Calculated properties

| Formula | Symmetry | System | Theory | Surface energy per unit area [J m-2] |
|---|---|---|---|---|
| HfSi2 | P6222 | (11-20) surface, 10.6 Å film | r2SCAN+D3(BJ)-ATM | 2.05 |